Computed values

Q: What does SCAN+rVV10 give for FeSi (R-3m)?
A: The density of electronic states g(E) within roughly 0.4 eV on either side of the Fermi level is 0.392 states/eV per atom.

Task: estimate the HSE06 result for HfTiGe2O8 (Cm).
Answer: frequency of the lowest Γ-point optical mode (negative values denote imaginary frequencies) 102.0 cm^-1

Task: estimate the r2SCAN result for Mg2GaSi (Amm2) (uniaxial [100] strain of -1.5%).
Answer: density of electronic states g(E) within roughly 0.2 eV on either side of the Fermi level 0.165 states/eV per atom, mean Fermi velocity ⟨vF⟩ 9.944 10⁵ m/s, energy relative to the unstrained structure 1.722 meV atom⁻¹ and uniaxial stress (+ tensile, − compressive) -1.977 GPa

Q: What does BEEF-vdW give for Co2NiSi3P6 (C2)?
A: The density of electronic states g(E) within roughly 0.4 eV on either side of the Fermi level is 0.519 states/eV per atom.

Q: What does r2SCAN+SOC give for CsPbTlCl6 (P312) (+2% biaxial strain in the (11-20) plane)?
A: The atomic volume is 38.6 Å³/atom.

Task: estimate the PET-OMat-S (machine-learned potential) result for Zn5Hg3S8 (P3m1) (in the unit cell of Cd5Hg3S8).
Answer: frequency of the lowest Γ-point optical mode (negative values denote imaginary frequencies) 20.10 cm^-1

Q: What does rVV10 give for ZrTiTe6 (Pm)?
A: The incompressibility is 35 GPa.

Q: What does LDA give for Fe3PbSb2 (P-6m2)?
A: The total magnetic moment per atom is 1.23 μB per atom.

Task: estimate the GFN1-xTB (tight binding) result for TiPtS2Se2 (P-3m1) (at a pressure of 4.5 GPa) (remark: doubtful: it relaxed to a cell whose proportions differ from the given one's by over 8%).
Answer: density of electronic states g(E) within roughly 0.2 eV on either side of the Fermi level 1.164 states/eV per atom

Task: estimate the PBEsol result for Sr2CuZnN (P4/mmm).
Answer: mass density 5.021 g/cm3, mean nearest-neighbor separation 2.456 angstrom, lattice parameter a 5.323 angstrom, c-axis length 3.713 angstrom and average Cu-site bond length (2 nearest neighbors) 1.857 angstrom

Q: What does PET-OMAD-S (machine-learned potential) give for In4BSb5 (Imm2)?
A: The elastic Debye temperature θD is 203.2 K.

Q: What does vdW-DF3-opt2 give for LiNaNb2O6 (Pmm2)?
A: The atomic volume is 12.6 Å³/atom.

Task: estimate the PBEsol result for ZnMoO4 (P21/c) (-0.5% (001) biaxial strain).
Answer: isotropically averaged refractive index n(λ → ∞) 1.557

Q: What does r2SCAN give for Al8P5Sb3 (Pm) (+2.25% (010) biaxial strain)?
A: The energy relative to the unstrained structure is 11.38 meV atom⁻¹ and the mean in-plane stress σ∥ (positive = tensile) is 3.380 GPa.

Q: What does r2SCAN give for ScFeB2O6 (R-3) (remark: not the ground state)?
A: The me* is 3.25 m₀.

Task: estimate the optB88-vdW result for SnGe (Pmma).
Answer: computed electronic band gap 0.00 eV

Task: estimate the HSE06 result for Sc4YAl3N8 (R3m).
Answer: me* 0.36 m₀

Q: What does HSE06+D3(BJ) give for WReS3Te (P3m1)?
A: The computed electronic band gap is 0.00 eV.

Task: estimate the SevenNet-0 (machine-learned potential) result for La2AuSi (Amm2).
Answer: incompressibility 65 GPa

Q: What does HSE06 give for CsCl-type PdIn (-1% (111) biaxial strain)?
A: The atomic volume is 17.3 Å³/atom.

Q: What does PET-OMat-S (machine-learned potential) give for LaRu2Si2B (P4/mmm)?
A: The C44 is 74.14 GPa, the VRH Poisson's ratio is 0.236, the polycrystalline longitudinal elastic wave velocity vl is 6.347 km/s, the aggregate shear-wave velocity VS is 3.732 km/s and the elastic Debye temperature θD is 491.8 K.

Task: estimate the PBEsol result for Ta2Zr3 (Fmmm) (in the unit cell of Ta2Nb3).
Answer: density of electronic states g(E) within roughly 0.2 eV on either side of the Fermi level 1.365 states/eV per atom

Q: What does HSE06+D3(BJ) give for SbBr3 (P-1) (at 3 GPa)?
A: The computed direct band gap is 2.614 eV.

Q: What does PET-OMAD-S (machine-learned potential) give for chalcopyrite AgTlSe2 (-1.5% (100) biaxial strain)?
A: The energy relative to the unstrained structure is 1.634 meV atom⁻¹ and the mean in-plane stress σ∥ (positive = tensile) is -0.604 GPa.